DFT results

Crystal, Symmetry, Functional, Energy spacing of the two uppermost valence bands [eV]
K2ThTeO6, "Fm-3m, no. 225", DFT-r2SCAN, 0.00
iridium triarsenide (IrAs3), "Im-3, no. 204", DFT-r2SCAN, 1.36
CsOH·3H2O, "P21/c, no. 14", r2SCAN+rVV10, 0.00
KAgZnCl4, "P21/m, no. 11", r2SCAN+rVV10, 0.00
Cs2CaCl3F, "Immm, no. 71", r2SCAN+rVV10, 0.00
Cs3NaNp2O9, P-3m1, DFT-r2SCAN, 0.00
In2GeF6, "Fm-3m, no. 225", DFT-r2SCAN, 0.00
CsRb2SbCl6, "R3, no. 146", r2SCAN+rVV10, 1.18